crystal & case & functional & remark & result \\
\hline
unsupported (0001) nanosheet of 2 cation layers taken from the wurtzite polymorph of AlN (P6_3mc) & 2×2 cell, with 1 × (N³⁻ added on the positive face and N³⁻ taken off on the negative face) per 33 Å² cell, faces named by its polarization as cut & r²SCAN+rVV10 & not checked against measurements; the film left that phase as it relaxed, and what it became depends on the search; the phase may yet survive in DFT & avg. N bond length (N CN = 3, negative polar face) 1.80 angstrom; average partial charge (Bader) of N with cation coordination number 3 at the negative polar surface -2.32 e; avg. N bond length (N CN = 4, negative polar face) 1.90 angstrom; average partial charge (Bader) of N with cation coordination number 4 at the negative polar surface -2.36 e \\
free-standing (110) film of 8 cation layers cut from zinc blende (F-43m) GaN & indices in the a, b, c = 4.5, 4.5, 4.5 Å setting, adsorbate-free & r²SCAN+rVV10 & not checked against measurements & average bond length of 3-fold coordinated surface N 1.88 angstrom; mean Bader charge of 3-coordinate nitrogen at the surface -1.52 e \\